Simulation summary

MS2 run on cubic Hf4C3N in Pm-3m, cubic (remark: doubtful) finished: mixing energy relative to HfC and HfN in the Fm-3m structure = -57.30 meV atom⁻¹
r2SCAN meta-GGA run on tetragonal Hf2CN in P4/mmm, tetragonal (remark: doubtful: it includes the strain energy of another functional's geometry) finished: mixing energy relative to HfC and HfN in the Fm-3m structure = -74.99 meV atom⁻¹
DFT (PBE) run on cubic Hf4CN3 in Pm-3m, cubic (remark: doubtful: it includes the strain energy of another functional's geometry) finished: mixing energy relative to HfC and HfN in the Fm-3m structure = -48.41 meV atom⁻¹